Calculated properties

formula; space group; theory; remark; Debye mean of the sound speeds [km/s]; highest sound speed in any direction [km/s]; lowest sound speed in any direction [km/s]; acoustic impedance of a polycrystal [MRayl]; least lattice thermal conductivity at 300 K by Cahill's model [W/(m K)]
ZrPdSe2S2; P-3m1; r2SCAN+rVV10; -; 2.09; 5.06; 1.38; 18.9; 0.53
SnPdAc; Imm2; r²SCAN; metallic, and in good metals electrons carry most of the heat; 1.91; 3.67; 1.55; 30.8; 0.41
BeZnB2O5; P2_1/c; r²SCAN; -; 4.48; 9.36; 2.87; 25.0; 1.51
Ni3CuO4; Pm-3m; r²SCAN; -; 3.95; 7.14; 3.32; 48.0; 1.40
lithium uranate; C2/m; r²SCAN; -; 2.63; 7.12; 1.60; 26.3; 0.89
rhombohedral strontium uranate; -; r²SCAN; -; 2.92; 5.70; 1.95; 41.6; 0.92